formula & space group & case & method & remark & γ_surf [J m-2] \\
\hline
BaGaGeH (112̄0) surface & P3m1 & 8.6 Å thin film & PBEsol & - & 0.78 \\
Ag7Cu3 & P4/mmm & (110) surface, 4.0 Å film & MACE-MPA-0 (machine-learned potential) & - & 0.90 \\
TiV3C2P2 & P3m1 & (11-20) surface, 4.6 Å film & HSEsol & doubtful: it includes the strain energy of another functional's geometry & 2.91 \\
BaPtPdAl2 & Cmme & (110) surface, 6.7 Å film & r²SCAN+SOC & doubtful: it includes the strain energy of another functional's geometry & 0.88 \\
IrNi (101̄0) surface & R3̄m & 4.6 Å thin film & r²SCAN+rVV10 & doubtful: it includes the strain energy of another functional's geometry & 3.13 \\
Ge3C2 & Imm2 & (110) surface, 4.9 Å film & SevenNet-l3i5 (machine-learned potential) & - & 1.31 \\
Mg₂CdHgSe₄ (010) surface & Cm & 8.6 Å thin film & PET-OMat-S (machine-learned potential) & - & 0.30 \\
CaAgBi (101̄0) surface & P6₃mc & 4.2 Å thin film & PET-OMAD-S (machine-learned potential) & - & 0.78 \\
Pt4CuSn & C2/m & (010) surface, 9.4 Å film & HSE12s & doubtful: it includes the strain energy of another functional's geometry & 1.82 \\
Hf₄VN₄ (100) surface & I4/m & 10.3 Å thin film & PBEsol & - & 2.21 \\
La₂Sb (101) surface & P4/nmm & 8.2 Å thin film & LDA & doubtful: it includes the strain energy of another functional's geometry & 1.06 \\
FrLuS₂ (112̄0) surface & R3̄m & 9.9 Å thin film & LDA & doubtful: it includes the strain energy of another functional's geometry & 0.66 \\
HfPdNi (110) surface & I4mm & 9.3 Å thin film & PET-OMat-S (machine-learned potential) & - & 1.52 \\
BaCa₂Sn (001) surface & Cmcm & 9.0 Å thin film & rev-vdW-DF2 & doubtful: it includes the strain energy of another functional's geometry & 0.64 \\
Hf₃In₄ (100) surface & P4/mbm & 15.2 Å thin film & LDA & doubtful: it includes the strain energy of another functional's geometry & 1.58 \\
UFe₄Sn₂ (100) surface & P4₂/mnm & 10.6 Å thin film & PET-OMat-S (machine-learned potential) & - & 1.16 \\